Calculated properties

Calculations on TiV5Au2 (P-4m2, no. 115) with DFT (r2SCAN) yield an unscreened free-carrier plasma energy ħω_p of 2.38 eV, a minimum principal-axis bare plasma energy ħω_p,min of 1.94 eV, a first (lowest) plasmon energy of 13.84 eV, a plasmonic figure of merit −ε′/ε″ at 633 nm of 0.10, a solar absorptance of an opaque sample of 38 % and a luminous transmittance T_lum for a 10 nm thin film of 16 %.
With DFT (r2SCAN), we obtain for Pt5AlSi (P4/mmm, no. 123) an unscreened free-carrier plasma energy ħω_p of 4.50 eV, a minimum principal-axis bare plasma energy ħω_p,min of 4.37 eV, a first (lowest) plasmon energy of 18.60 eV, a plasmonic figure of merit −ε′/ε″ at 633 nm of 0.10, a solar absorptance of an opaque sample of 40 % and a luminous transmittance T_lum for a 10 nm thin film of 16 %.
With DFT (r2SCAN), we obtain for Ba3ScSb2O9 (P-3m1) an unscreened free-carrier plasma energy ħω_p of 2.06 eV, a minimum principal-axis bare plasma energy ħω_p,min of 0.78 eV, a first (lowest) plasmon energy of 1.11 eV, an onset of interband transitions of 1.73 eV, a transparency bandwidth above the plasmon resonance of 0.62 eV and a solar absorptance of an opaque sample of 81 %.
With DFT (r2SCAN), we obtain for Y8RhGa2 (C2/m, no. 12) an unscreened free-carrier plasma energy ħω_p of 1.79 eV, a minimum principal-axis bare plasma energy ħω_p,min of 1.65 eV, a first (lowest) plasmon energy of 12.51 eV, a plasmonic figure of merit −ε′/ε″ at 633 nm of 0.09, a solar absorptance of an opaque sample of 45 % and a luminous transmittance T_lum for a 10 nm thin film of 29 %.
Calculations on Sc2WIr5B2 (P4/mbm, no. 127) with DFT (r2SCAN) yield an unscreened free-carrier plasma energy ħω_p of 4.81 eV, a minimum principal-axis bare plasma energy ħω_p,min of 2.16 eV, a first (lowest) plasmon energy of 21.86 eV, a solar absorptance of an opaque sample of 43 %, a luminous transmittance T_lum for a 10 nm thin film of 16 % and a width of the hyperbolic region of 0.67 eV.
With DFT (r2SCAN), we obtain for CaNi4Sn12 (Im-3, no. 204) an unscreened free-carrier plasma energy ħω_p of 3.47 eV, a first (lowest) plasmon energy of 14.16 eV, a plasmonic figure of merit −ε′/ε″ at 633 nm of 0.31, a solar absorptance of an opaque sample of 31 %, a luminous transmittance T_lum for a 10 nm thin film of 14 % and a mean imaginary dielectric constant ε₂ due to interband transitions at wavelengths of 800 to 2500 nm of 61.
With DFT (r2SCAN), we obtain for Ca2Ag4InGa3 (P-4m2) an unscreened free-carrier plasma energy ħω_p of 6.11 eV, a minimum principal-axis bare plasma energy ħω_p,min of 5.42 eV, a first (lowest) plasmon energy of 10.96 eV, a plasmonic figure of merit −ε′/ε″ at 633 nm of 1.4, a solar absorptance of an opaque sample of 25 % and a luminous transmittance T_lum for a 10 nm thin film of 38 %.
Calculations on Ti3Ir4In (P4/mmm, no. 123) with DFT (r2SCAN) yield an unscreened free-carrier plasma energy ħω_p of 4.18 eV, a minimum principal-axis bare plasma energy ħω_p,min of 2.82 eV, a first (lowest) plasmon energy of 13.11 eV, a solar absorptance of an opaque sample of 43 %, a luminous transmittance T_lum for a 10 nm thin film of 14 % and a width of the hyperbolic region of 0.00 eV.
Calculations on V6AlGe (Pm-3, no. 200) with DFT (r2SCAN) yield an unscreened free-carrier plasma energy ħω_p of 3.40 eV, a first (lowest) plasmon energy of 19.65 eV, a plasmonic figure of merit −ε′/ε″ at 633 nm of 0.04, a solar absorptance of an opaque sample of 37 %, a luminous transmittance T_lum for a 10 nm thin film of 15 % and a mean imaginary dielectric constant ε₂ due to interband transitions at wavelengths of 800 to 2500 nm of 44.
Calculations on PdPtGe2 (P21/m) with DFT (r2SCAN) yield an unscreened free-carrier plasma energy ħω_p of 4.74 eV, a minimum principal-axis bare plasma energy ħω_p,min of 4.16 eV, a first (lowest) plasmon energy of 18.14 eV, a solar absorptance of an opaque sample of 44 %, a luminous transmittance T_lum for a 10 nm thin film of 21 % and a width of the hyperbolic region of 0.00 eV.
With DFT (r2SCAN), we obtain for Ba2Zn2In (Cmmm, no. 65) an unscreened free-carrier plasma energy ħω_p of 3.88 eV, a minimum principal-axis bare plasma energy ħω_p,min of 2.54 eV, a first (lowest) plasmon energy of 9.46 eV, a plasmonic figure of merit −ε′/ε″ at 633 nm of 0.60, a solar absorptance of an opaque sample of 37 % and a luminous transmittance T_lum for a 10 nm thin film of 35 %.
With r2SCAN+rVV10, we obtain for In2SnBi2 (C2/m, no. 12) an unscreened free-carrier plasma energy ħω_p of 8.31 eV, a plasmonic figure of merit −ε′/ε″ at 633 nm of 1.0, a solar absorptance of an opaque sample of 18 %, a luminous transmittance T_lum for a 10 nm thin film of 17 % and a mean imaginary dielectric constant ε₂ due to interband transitions at wavelengths of 800 to 2500 nm of 34.
Calculations on Sc6Bi5Te (C2/m, no. 12) with r2SCAN+rVV10 yield an unscreened free-carrier plasma energy ħω_p of 3.00 eV, a first (lowest) plasmon energy of 15.59 eV, a solar absorptance of an opaque sample of 56 %, a luminous transmittance T_lum for a 10 nm thin film of 27 %, a width of the hyperbolic region of 0.00 eV and a mean imaginary dielectric constant ε₂ due to interband transitions at wavelengths of 800 to 2500 nm of 11.
With DFT (r2SCAN), we obtain for Ba2AgGa4Sn3 (P-4m2, no. 115) an unscreened free-carrier plasma energy ħω_p of 3.55 eV, a minimum principal-axis bare plasma energy ħω_p,min of 1.54 eV, a first (lowest) plasmon energy of 11.58 eV, a plasmonic figure of merit −ε′/ε″ at 633 nm of 0.02, a solar absorptance of an opaque sample of 39 % and a luminous transmittance T_lum for a 10 nm thin film of 21 %.
Calculations on BaPtGe (P213) with DFT (r2SCAN) yield an unscreened free-carrier plasma energy ħω_p of 2.43 eV, a first (lowest) plasmon energy of 10.74 eV, a solar absorptance of an opaque sample of 53 %, a luminous transmittance T_lum for a 10 nm thin film of 31 % and a mean imaginary dielectric constant ε₂ due to interband transitions at wavelengths of 800 to 2500 nm of 21.
With DFT (r2SCAN), we obtain for TiRh5Zn2 (I4/mmm) an unscreened free-carrier plasma energy ħω_p of 4.04 eV, a minimum principal-axis bare plasma energy ħω_p,min of 3.60 eV, a first (lowest) plasmon energy of 21.52 eV, a plasmonic figure of merit −ε′/ε″ at 633 nm of 0.10, a solar absorptance of an opaque sample of 33 % and a luminous transmittance T_lum for a 10 nm thin film of 10 %.
Calculations on CaPt6Ga4 (P-6m2, no. 187) with DFT (r2SCAN) yield an unscreened free-carrier plasma energy ħω_p of 3.79 eV, a minimum principal-axis bare plasma energy ħω_p,min of 3.21 eV, a first (lowest) plasmon energy of 14.97 eV, a plasmonic figure of merit −ε′/ε″ at 633 nm of 0.10, a solar absorptance of an opaque sample of 41 % and a luminous transmittance T_lum for a 10 nm thin film of 24 %.
With DFT (r2SCAN), we obtain for Zr3Ni2IrZn3 (P-62m) an unscreened free-carrier plasma energy ħω_p of 3.35 eV, a first (lowest) plasmon energy of 15.62 eV, a solar absorptance of an opaque sample of 43 %, a luminous transmittance T_lum for a 10 nm thin film of 19 %, a width of the hyperbolic region of 0.00 eV and a mean imaginary dielectric constant ε₂ due to interband transitions at wavelengths of 800 to 2500 nm of 40.
Calculations on Zr3Al5 (I4/mmm) with DFT (r2SCAN) yield an unscreened free-carrier plasma energy ħω_p of 4.26 eV, a minimum principal-axis bare plasma energy ħω_p,min of 3.29 eV, a first (lowest) plasmon energy of 16.41 eV, a solar absorptance of an opaque sample of 43 %, a luminous transmittance T_lum for a 10 nm thin film of 19 % and a width of the hyperbolic region of 0.00 eV.
Calculations on RbPtPb2 (Cmcm, no. 63) with DFT (r2SCAN) yield an unscreened free-carrier plasma energy ħω_p of 3.44 eV, a minimum principal-axis bare plasma energy ħω_p,min of 2.47 eV, a first (lowest) plasmon energy of 9.79 eV, a solar absorptance of an opaque sample of 53 %, a luminous transmittance T_lum for a 10 nm thin film of 33 % and a width of the hyperbolic region of 0.00 eV.
Calculations on Sc2ZrInB (P4/mmm) with DFT (r2SCAN) yield an unscreened free-carrier plasma energy ħω_p of 1.67 eV, a minimum principal-axis bare plasma energy ħω_p,min of 1.33 eV, a first (lowest) plasmon energy of 14.45 eV, a solar absorptance of an opaque sample of 51 %, a luminous transmittance T_lum for a 10 nm thin film of 24 % and a width of the hyperbolic region of 0.00 eV.
Calculations on HfZrTa2Si2 (I4mm, no. 107) with DFT (r2SCAN) yield an unscreened free-carrier plasma energy ħω_p of 4.31 eV, a minimum principal-axis bare plasma energy ħω_p,min of 3.67 eV, a first (lowest) plasmon energy of 18.84 eV, a solar absorptance of an opaque sample of 44 %, a luminous transmittance T_lum for a 10 nm thin film of 22 % and a width of the hyperbolic region of 0.00 eV.
Calculations on Ca3Cu4Al2 (C2/m, no. 12) with DFT (r2SCAN) yield an unscreened free-carrier plasma energy ħω_p of 4.21 eV, a minimum principal-axis bare plasma energy ħω_p,min of 2.58 eV, a first (lowest) plasmon energy of 3.33 eV, a transparency bandwidth above the plasmon resonance of 0.00 eV, a plasmonic figure of merit −ε′/ε″ at 633 nm of 0.74 and a solar absorptance of an opaque sample of 31 %.
With DFT (r2SCAN), we obtain for Zr2In (C2/m, no. 12) an unscreened free-carrier plasma energy ħω_p of 3.10 eV, a minimum principal-axis bare plasma energy ħω_p,min of 2.08 eV, a first (lowest) plasmon energy of 14.54 eV, a solar absorptance of an opaque sample of 43 %, a luminous transmittance T_lum for a 10 nm thin film of 19 % and a width of the hyperbolic region of 0.00 eV.